| crystal | system | method | remark | energy of the reversed state relative to the start, with the dopants left in place [meV per formula unit] | spontaneous polarization (half the charge switched along c) [μC/cm²] |
|---|---|---|---|---|---|
| polar orthorhombic Hf₀.₅Zr₀.₅O₂ (space group 29) with a cation-site Ti fraction of 12.5% | zero stress, single Hf₁₄Zr₁₄Ti₄O₆₄ SQS cell, homogeneous polarization switching with polar and spacer layers interchanged | GGA-PBEsol | not checked against measurements | -0.1 | 53.5 |
| polar orthorhombic (Pca21) Hf0.5Zr0.5O2 with In on 3.12% of the cation sites and Ta on 3.12% of the cation sites | stress-free, one quasi-random Hf15Zr15InTaO64 cell, uniform polarization reversal with the polar and spacer layers swapping roles | DFT-LDA | not checked against measurements | -0.6 | 56.5 |